Task: estimate the HSE result for monoclinic Ge6Se5Te (space group C2/m, no. 12) (at 2 GPa).
Answer: theoretical band gap 0.17 eV

Task: estimate the HSE06+D3 result for orthorhombic S (space group Cmcm, no. 63) (at 4.5 GPa).
Answer: theoretical band gap 1.43 eV
In experiments on S (native sulfur, Fddd) at ambient pressure, the band gap is 2.6 eV (approximate).